Calculated properties

At the r2SCAN+rVV10//rev-vdW-DF2 level, Ru(10-11) with adsorbed CH3NH2 (remark: the same calculation in rev-vdW-DF2 missed its lab check on binding energies) shows a harmonic-oscillator adsorption free energy at 10 Pa, 200 °C of -0.33 eV, a harmonic-oscillator adsorption free energy at 10 Pa, 300 °C of -0.09 eV and a harmonic-oscillator adsorption free energy at 10 Pa, 400 °C of 0.15 eV.
At the RPBE//rev-vdW-DF2 level, Mo(111) with adsorbed CO2 (remark: the same calculation in rev-vdW-DF2 missed its lab check on binding energies) shows a harmonic-oscillator adsorption free energy at 10 Pa, 200 °C of -0.14 eV, a harmonic-oscillator adsorption free energy at 10 Pa, 300 °C of 0.11 eV and a harmonic-oscillator adsorption free energy at 10 Pa, 400 °C of 0.35 eV.
According to optB88-vdW//rev-vdW-DF2, surface-bound MoOI4 on silicon-terminated tetragonal MoSi2(112) (remark: the same calculation in rev-vdW-DF2 missed its lab check on binding energies; the surface itself rearranges; some starts fell apart, so it may be short-lived) has a harmonic-oscillator adsorption free energy at 10 Pa, 200 °C of -2.66 eV, a harmonic-oscillator adsorption free energy at 10 Pa, 300 °C of -2.37 eV and a harmonic-oscillator adsorption free energy at 10 Pa, 400 °C of -2.08 eV.